DFT-PBEsol predicts that rhombohedral In$_{2}$Al$_{3}$N$_{3}$P$_{2}$ (R3m) has a volume of 15.8 Å³/atom.
DFT-r2SCAN predicts that orthorhombic Ni$_{2}$Pd$_{4}$Ge$_{3}$ (Amm2) (+2% biaxial strain in the (001) plane, other dimensions held) has a DOS near E$_{F}$ (about ±0.2 eV) of 0.315 states/eV per atom.
DFT-r2SCAN gives monoclinic Lu$_{2}$ScAlO$_{6}$ (C2/m) a min. optical phonon freq. at Γ (imag. as negative) of -61.71 cm^-1, an average ε$_{∞}$ of 4.153 and a polarization-averaged long-wavelength refractive index of 2.038.
DFT (LDA) gives orthorhombic Ti$_{4}$MoCo (Cmmm) (remark: doubtful: it includes the strain energy of another functional's geometry) an E$_{form}$ of -0.17 eV atom⁻¹.
DFT-r2SCAN gives tetragonal RuCo$_{2}$NiAl$_{4}$ (P4/mmm) (-2.4% biaxial strain in the (100) plane) (remark: doubtful) a volume of 11.7 Å³/atom.
DFT-r2SCAN gives hexagonal PtCu$_{6}$Al (P$\bar{6}$m2) (remark: doubtful) a DOS near E$_{F}$ (about ±0.2 eV) of 0.329 states/eV per atom.
vdW-DF2 gives tetragonal ScTiPd$_{6}$ (P4/mmm) (+1% biaxial strain in the (001) plane) (remark: doubtful) a DOS near E$_{F}$ (about ±0.2 eV) of 0.405 states/eV per atom.
DFT-r2SCAN gives tetragonal AgCdHgBSe4 (I-4) a calculated electronic band gap of 0.35 eV.
DFT-PBEsol gives monoclinic MgHg$_{2}$Te$_{3}$ (Cc) a min. optical phonon freq. at Γ (imag. as negative) of 19.80 cm^-1.
DFT-HSE06 predicts that rhombohedral Ga$_{4}$In$_{3}$P$_{5}$As$_{2}$ (R3m) has a calculated E$_{g}$^dir of 1.010 eV.
PET-OMat-S (machine-learned potential) predicts that orthorhombic Ga$_{5}$AlP$_{4}$Sb$_{2}$ (Pmm2) has a min. optical phonon freq. at Γ (imag. as negative) of 50.43 cm^-1.
DFT-PBEsol predicts that orthorhombic SrCaZnP$_{2}$ (Cmc2$_{1}$) has a compression modulus of 55 GPa.